DFT results

harmonic transition-state theory on optB88-vdW//rev-vdW-DF2 gives the reaction RhCl(CO)2* → Rh(CO)2* + Cl* on Si-terminated MnP-type RhSi(011) (axes b < a < c) precovered with 7.6 CH3 per nm² (in-plane cell area 1.58 nm²) (remark: the same calculation in rev-vdW-DF2 missed its lab check on clean surfaces' barriers; the barrier may be too high, as the path starts above the reactants' lowest state; the layer rearranges into a higher form than its reference, and a lower one may exist; the search may have missed a lower arrangement of the layer; may be too fast, as any rise to the separated fragments isn't counted) a base-10 logarithm of the reaction probability per incident gas molecule at 300 °C, if not blocked by the layer of 0.0. r²SCAN gives the (Sn_Ga + Be_Ga) complex in GaN (gallium nitride) (charge state 0) an atoms-in-molecules (AIM) charge of one nitrogen atom 1.1 Å from the defect's center of -1.68 e, an atoms-in-molecules (AIM) charge of one nitrogen atom 2.0 Å from the defect's center of -1.73 e, a q_Bader(N) averaged over 2 atoms 2.6 Å from the defect center of -1.60 e, a q_Bader(N) averaged over 2 atoms 2.9 Å from the defect center of -1.74 e, a q_Bader(Ga) averaged over 2 atoms 3.5 Å from the defect center of 1.61 e and an atoms-in-molecules (AIM) charge of one nitrogen atom 3.5 Å from the defect's center of -1.60 e. r²SCAN+rVV10//rev-vdW-DF2 gives the reaction acac* + H2O* → Hacac* + OH* on Rh(100) (Hacac: acetylacetone (enol), acac: acetylacetonate) (remark: not checked against measurements) a reaction energy with each species adsorbed separately of -0.41 eV. rev-vdW-DF2//r²SCAN+rVV10 gives the etch step (*Si)3Si(OCH3) + HF(g) → (*Si)2SiF(OCH3) + *SiH (HF breaking the Si-Si back bond) on Si(111), with one H on each top Si atom (1.15 nm² cell) (remark: r2SCAN+rVV10 missed its lab check on barriers) an E(TS) − E(adsorbed reactants) of 1.85 eV, a transition-state energy minus the sum of the isolated reactant energies of 1.41 eV and an Ea (reverse) of 1.86 eV. one-shot HSE06 on r²SCAN+rVV10 orbitals and geometries gives a free-standing (201) film of 8 cation layers cut from antipolar orthorhombic (Pbca) Hf0.5Zr0.5O2 (indexed on a 10.0 × 5.2 × 5.1 Å cell, Hf and Zr in alternate planes, with 3 H2O taken up on each face per 75 Å² cell) (remark: not checked against measurements; sensitive to the arrangement of H) an ionisation energy minus that of the adsorbate-free film (taken from the bulk valence band edge, mean of both sides) of 0.64 eV. r²SCAN + T-matrix and Boltzmann transport gives Pd_C in 4H-silicon carbide [P6_3mc] (4H, C h-site, charge state 0, defect density 1e20 cm-3, isotropic average) (remark: this method missed its lab check) a lattice thermal conductivity (T = 300 K, boundary mean free path Λb = 20 nm) of 23.4 W m⁻¹ K⁻¹, a lattice thermal conductivity (T = 300 K, boundary mean free path Λb = 100 nm) of 45.9 W m⁻¹ K⁻¹ and a lattice thermal conductivity (T = 300 K, boundary mean free path Λb = 1000 nm) of 70.2 W m⁻¹ K⁻¹. r²SCAN+rVV10//rev-vdW-DF2 predicts that HCOOH* → CHOH* + O* on Ru(0001) at a p-cymene precoverage of 0.6 nm⁻² (1.59 nm² cell, cymene: p-cymene) (remark: the same calculation in rev-vdW-DF2 missed its lab check on clean surfaces' barriers) has an intrinsic activation energy of the surface step, from the adsorbed reactant of 0.47 eV. optB88-vdW//rev-vdW-DF2 gives the surface step SiH3CH3* → SiH2CH3* + H* on the Ni termination of δ-Ni2Si(100) (cell axes b < a < c) covered beforehand with 5.7 CO per nm² (in-plane cell area 1.05 nm²) (remark: not checked against measurements; the layer rearranges into a higher form than its reference, and a lower one may exist) a reaction energy with each species adsorbed separately of 0.07 eV.